Calculated properties

Crystal  Space group  Theory  Volume [Å³/atom]
tetragonal LiGa2PSe2  I-4m2  DFT-PBEsol  21.9